Simulation summary

We ran r2SCAN with semicore states on a Ga atom (bonded to 4 O at 1.81 to 1.88 Å) (the higher in coupling of 2 such) in a-InGaZnO (In:Ga:Zn = 3:2:1) (defect-free, quenched sample 4) (remark: such values missed their lab check; a learned potential made the glass) and found that its quadrupole coupling C_Q of ⁷¹Ga is 13.7 MHz.

We ran r2SCAN with semicore states on a Ga atom (bonded to 5 O at 1.82 to 2.16 Å) in amorphous InGaO_x (In/Ga = 1/2) (defect-free, quenched sample 8) (remark: such values missed their lab check; a learned potential made the glass) and found that its quadrupole coupling C_Q of ⁷¹Ga is -29.4 MHz.

When a Ga atom (bonded to 5 O at 1.86 to 2.09 Å) in amorphous InGaO_x (In/Ga = 1/5) (defect-free, quenched sample 4) is calculated with LAK on r2SCAN geometries (remark: such values missed their lab check; a learned potential made the glass), the quadrupole coupling C_Q of ⁷¹Ga is -13.7 MHz.

When a Ga atom (with a share of the trapped electrons; neighbours O at 1.92, 1.92, 1.93 and 2.33 Å; nearest metal Ga at 2.41 Å; 1.76 Å from the defect) at an O vacancy (charge 0; the missing O was bonded to 3 Ga and 1 Zn; nearest metals Ga at 1.4 Å, Ga at 1.8 Å, Zn at 2.6 Å, Ga at 2.8 Å and Ga at 3.5 Å) in amorphous GaZnO_x (Ga/Zn = 5/1) is calculated with LAK on r2SCAN geometries (remark: such values missed their lab check; a learned potential made the glass; includes a lasting rearrangement of the glass), the quadrupole coupling C_Q of ⁷¹Ga is -20.6 MHz and the field-gradient asymmetry η is 0.53.

We ran LAK on r2SCAN geometries on a Ga atom (bonded to 4 O; 3.58 Å from the defect) at an O vacancy (charge +2; the missing O was bonded to 2 Ga; nearest metals Ga at 2.5 Å, Ga at 2.9 Å, Ga at 3.2 Å, Ga at 3.4 Å and Ga at 3.6 Å) in Ga$_2$O$_3$ in the amorphous phase (remark: such values missed their lab check; a learned potential made the glass; includes a lasting rearrangement of the glass) and found that its quadrupole coupling C_Q of ⁷¹Ga is -16.8 MHz.

When a Ga atom (bonded to 4 O at 1.79 to 1.89 Å) in amorphous In-Ga-Zn oxide (In:Ga:Zn = 1:4:1) (defect-free, quenched sample 6) is calculated with LAK on r2SCAN geometries (remark: such values missed their lab check; a learned potential made the glass), the quadrupole coupling C_Q of ⁷¹Ga is -20.5 MHz.

We ran LAK on r2SCAN geometries on a Ga atom (bonded to 4 O; 3.02 Å from the defect) at interstitial H (charge -1; as a hydroxyl; nearest metals Ga at 2.5 Å, In at 2.7 Å, In at 2.8 Å, In at 3.0 Å and Ga at 3.0 Å) in a-InGaZnO (In:Ga:Zn = 2:3:1) (remark: such values missed their lab check; a learned potential made the glass; it may ionize in a larger cell; metals trap two of the electrons, and in HSE06 such forms are almost never as stable as charge +1) and found that its quadrupole coupling C_Q of ⁷¹Ga is 10.3 MHz.

We ran LAK on r2SCAN geometries on a Ga atom (bonded to 5 O at 1.85 to 2.06 Å) in amorphous InGaO_x (In/Ga = 2/1) (defect-free, quenched sample 4) (remark: such values missed their lab check; a learned potential made the glass) and found that its quadrupole coupling C_Q of ⁷¹Ga is -9.5 MHz.

When a Ga atom (bonded to 4 O; 3.16 Å from the defect) at an O vacancy holding one H (charge +1; as H on metal; the missing O was bonded to 1 In, 1 Ga and 2 Zn; nearest metals Ga at 1.8 Å, Zn at 2.0 Å, In at 2.5 Å, Zn at 2.6 Å and Ga at 3.2 Å) in a-InGaZnO (In:Ga:Zn = 1:1:4) is calculated with LAK on r2SCAN geometries (remark: such values missed their lab check; a learned potential made the glass), the quadrupole coupling C_Q of ⁷¹Ga is -9.0 MHz.

We ran HSE06 on r2SCAN geometries on a Ga atom (bonded to 4 O; 2.91 Å from the defect) at interstitial H (charge -1; as a hydroxyl; nearest metals Ga at 2.3 Å, Zn at 2.5 Å, Ga at 2.7 Å, Zn at 2.8 Å and Ga at 2.9 Å) in amorphous Ga-Zn oxide (Ga:Zn = 2:1) (remark: such values missed their lab check; a learned potential made the glass; metals trap two of the electrons) and found that its quadrupole coupling C_Q of ⁷¹Ga is -10.9 MHz.

We ran r2SCAN with semicore states on a Ga atom (bonded to 5 O at 1.86 to 2.11 Å) in amorphous GaZnO_x (Ga/Zn = 1/1) (defect-free, quenched sample 7) (remark: such values missed their lab check; a learned potential made the glass) and found that its quadrupole coupling C_Q of ⁷¹Ga is 18.1 MHz.

We ran r²SCAN on a Ga atom (bonded to 4 O; 3.50 Å from the defect) at interstitial H (charge -1; as H on metal; nearest metals Zn at 1.6 Å, Zn at 1.8 Å, Zn at 3.1 Å, Zn at 3.2 Å and Ga at 3.3 Å) in amorphous GaZnO_x (Ga/Zn = 1/5) (remark: such values missed their lab check; a learned potential made the glass; usually not the lowest form at this charge) and found that its quadrupole coupling C_Q of ⁷¹Ga is -10.0 MHz and its field-gradient asymmetry η is 0.23.

We ran LAK on r2SCAN geometries on a Ga atom (bonded to 4 O; 2.93 Å from the defect) at an O vacancy (charge +2; the missing O was bonded to 2 Ga and 1 Zn; nearest metals Zn at 2.8 Å, Ga at 2.9 Å, Ga at 3.0 Å, Zn at 3.0 Å and Ga at 3.3 Å) in amorphous GaZnO_x (Ga/Zn = 1/2) (remark: such values missed their lab check; a learned potential made the glass; includes a lasting rearrangement of the glass) and found that its quadrupole coupling C_Q of ⁷¹Ga is 25.0 MHz.

When a Ga atom (bonded to 5 O; 3.40 Å from the defect) at interstitial H (charge +1; as a hydroxyl; nearest metals Zn at 2.2 Å, In at 2.4 Å, In at 2.6 Å, Ga at 2.6 Å and In at 2.9 Å) in a-InGaZnO (In:Ga:Zn = 3:1:1) is calculated with HSE06 on r2SCAN geometries (remark: such values missed their lab check; a learned potential made the glass; the sign means little, as η is near 1), the quadrupole coupling C_Q of ⁷¹Ga is -9.5 MHz.

We ran LAK on r2SCAN geometries on a Ga atom (bonded to 5 O; 3.28 Å from the defect) at an O vacancy with one H 3.5 Å away (charge -1; as H on metal; the missing O was bonded to 3 In and 1 Zn; the metals nearest to the vacant site are Zn at 1.5 Å, Zn at 1.7 Å, Zn at 1.8 Å, Zn at 2.4 Å and Zn at 3.2 Å) in InGaZnO$_4$ in the amorphous phase (remark: such values missed their lab check; a learned potential made the glass; metals trap two of the electrons, and in HSE06 such forms are almost never as stable as charge +1; includes a lasting rearrangement of the glass) and found that its quadrupole coupling C_Q of ⁷¹Ga is -19.3 MHz.